CoFeSi<sub>2</sub>Sn<sub>2</sub> in C2, #5 was studied in DFT (LDA), where its cell volume per atom equals 14.6 Å³/atom. Within DFT-r2SCAN, InGa2Sb3 in I-4m2 is found to have a formation energy from the elements of -0.22 eV atom⁻¹.